{"compound": "L21 Ru₂VGe", "method": "r²SCAN", "ΔEf [eV per atom]": -0.4}